Calculated properties

bare W(110) surface versus an amorphous Si3N4 surface with 4.3 NH2 per nm² and 4.3 NH per nm², initial uptake of WCl5 after the inhibitor acetylacetone (enol) (100 Pa; a full layer wherever it stays), precursor at 10 Pa | transition-state theory on r2SCAN+rVV10 (no better than guessing on published processes) (remark: this method missed its lab check on sticking probabilities; first steps on ideal surfaces, not a film's selectivity; one patch of a glass that a learned potential made; the limits are for a further step that takes 1 s or no time; the slab has a lower form; this approach missed its lab check on selectivity; uptake on W(110) is rough) | lower limit of log10 of the uptake rate on W(110) over that on Si3N4 (250 °C) -9.6 | lower limit of log10 of the uptake rate on W(110) over that on Si3N4 (400 °C) -11.4 | lower limit of log10 of the uptake rate on W(110) over that on Si3N4 (550 °C) 9.0 | upper limit of log10 of the uptake rate on W(110) over that on Si3N4 (250 °C) -3.9 | upper limit of log10 of the uptake rate on W(110) over that on Si3N4 (400 °C) -4.0 | upper limit of log10 of the uptake rate on W(110) over that on Si3N4 (550 °C) 19.5